With r²SCAN, we obtain for the (001) orthorhombic TaCu3 surface (Pmmn) (slab: large) a r²SCAN adsorption energy of H2O of -0.70 eV, a r²SCAN adsorption energy of NH3 of -1.05 eV and a r2SCAN adsorption energy difference (H2O minus NH3) of 0.35 eV.